[DFT (PBEsol)] Rb2Pd3S4 (Fddd), (010) surface, 8.0 Å film: work function φ = 4.44 eV
[hybrid DFT (HSE06)] (110)-oriented ZrPdIn2 surface (#63), 8.1 Å film: work function φ = 3.45 eV
[DFT (r2SCAN)] WReS3Se, sheet (remark: doubtful): work function φ = 4.62 eV
[rVV10] Hf2SnSe5Te (#8), sheet, 2 layers (remark: doubtful): work function φ = 5.65 eV
[DFT (PBEsol)] (100)-oriented ordered Zr0.5Ti0.5Si2 surface (#51), 5.4 Å film: work function φ = 4.38 eV
[DFT (r2SCAN)] (110)-oriented Hf2AgCu surface (#99), 9.4 Å film: work function φ = 4.28 eV
[WC] Au5Ag6Ga, (001) film, about 12 Å thick ({110} on the underlying tetragonal axes), with In for the outermost Ag (remark: doubtful): work function φ = 4.22 eV
[DFT (PBEsol)] Ti (P6/mmm), (10-11) surface, 20.5 Å film: work function φ = 4.05 eV [observed: Ti (hcp, P63/mmc): work function 4.33 eV]
[DFT (PBEsol)] Ta3Ru4Al (R-3m), (11-20) surface, 10.9 Å film: work function φ = 4.72 eV
[r²SCAN+rVV10+SOC] ScPt4Al3 (R-3m), (11-20) surface, 10.7 Å film: work function φ = 4.78 eV
[DFT (r2SCAN)] (110)-oriented TaCu2Al surface (#99), 9.9 Å film: work function φ = 4.39 eV
[DFT (PBEsol)] (100)-oriented UCoP2 surface (#129), 3.6 Å film: work function φ = 4.41 eV
[BEEF-vdW] (100)-oriented TaNbWSi6 surface (#42), 9.2 Å film: work function φ = 4.33 eV
[DFT (r2SCAN)] (010)-oriented Ca2Zn3Ge surface (#26), 7.7 Å film: work function φ = 2.64 eV
[r²SCAN+SOC] (100)-oriented Zr3Ta2C5 surface (#12), 9.3 Å film: work function φ = 4.63 eV
[DFT-LDA] quaternary Heusler MnRhCoSn (F-43m), (110) surface, 8.6 Å film: work function φ = 4.65 eV